{"compound": "TiNbSi4", "space_group": "F222", "system": "(110) surface, 8.3 Å film", "method": "DFT (PBEsol)", "surface energy σ [J/m^2]": 2.7}
{"compound": "Li2AgNaH8N4", "space_group": "C2, No. 5", "method": "DFT (PBEsol)", "mh* (harmonic average over directions) [m₀]": 1.775, "highest phonon frequency at q = 0 for the cell used in the calculation [cm^-1]": 3367}
{"compound": "Al4Ti", "system": "film, in (001) orientation,, film thickness ~10 Å, {310}-oriented with respect to the parent cubic axes, Ni in place of the outermost Al", "method": "PBE+rVV10L", "DOS near EF (about ±0.2 eV) [states/eV per atom]": 0.829}
{"compound": "TaMo", "space_group": "Cmmm", "method": "DFT (r2SCAN)", "DOS near EF (about ±0.4 eV) [states/eV per atom]": 0.679}
{"compound": "(010) ZnCd2Te3 surface", "space_group": "Imm2, No. 44", "system": "20.2 Å thick film", "method": "optB88-vdW", "calculated smallest direct gap [eV]": 1.233}
{"compound": "(11-20) GaInN2 surface", "space_group": "P3m1, No. 156", "system": "6.8 Å thick film", "method": "DFT (PBE)", "average distance from each atom to its closest neighbor [Å]": 1.961, "film thickness (nucleus to nucleus) [Å]": 5.404, "shortest interatomic distance d_min [Å]": 1.866}
{"compound": "(11-20) SnInAg surface", "space_group": "P3m1, No. 156", "system": "3.5 Å thick film", "method": "DFT (PBEsol)", "workfunction [eV]": 4.4}
{"compound": "TaNbP2", "space_group": "Pc", "method": "DFT (PBE)", "isotropic aggregate VS [km/s]": 3.688, "θD from the mean sound velocity [K]": 484.2}
{"compound": "rock-salt HfC", "method": "DFT (PBE)", "Poisson's ratio (Voigt–Reuss–Hill average)": 0.193, "isotropic aggregate VP [km/s]": 6.308, "isotropic aggregate VS [km/s]": 3.892, "θD from the mean sound velocity [K]": 553.4, "experimental value": "Poisson's ratio = 0.18 (298 K), Debye temperature = 549 K (NaCl type, calorimetric)"}
{"compound": "C11b NbSi2", "method": "PET-OMat-S (machine-learned potential)", "E_form [eV/atom]": -0.4, "experimental value": "NbSi2 (P6222): formation enthalpy = -138 kJ/mol, or -0.477 eV/atom (298 K)"}
{"compound": "TaWMo", "space_group": "I4mm", "method": "DFT (r2SCAN)", "lattice constant a [Å]": 3.193, "lattice constant c [Å]": 9.646}
{"compound": "Ni2SrAs2", "space_group": "I4/mmm, No. 139", "method": "rVV10", "DOS near EF (about ±0.2 eV) [states/eV per atom]": 0.641}
{"compound": "(11-20) MgBC surface", "space_group": "P-6m2, No. 187", "system": "10.0 Å thick film", "method": "DFT (PBEsol)", "DOS near EF (about ±0.2 eV) [states/eV per atom]": 0.200}
{"compound": "(110) Cr2Nb2CN surface", "space_group": "P4mm, No. 99", "system": "8.6 Å thick film", "method": "DFT (PBEsol)", "remark": "doubtful", "average distance from each atom to its closest neighbor [Å]": 2.014, "film thickness (nucleus to nucleus) [Å]": 6.847, "shortest interatomic distance d_min [Å]": 1.931}
{"compound": "(11-20) ZrHfCN surface", "space_group": "R3m, No. 160", "system": "9.7 Å thick film", "method": "DFT (PBEsol)", "workfunction [eV]": 3.3}
{"compound": "Pd3P2S8", "space_group": "P-3m1", "system": "sheet, 3 layers", "method": "DFT (r2SCAN)", "VBM depth below vacuum [eV]": 6.5}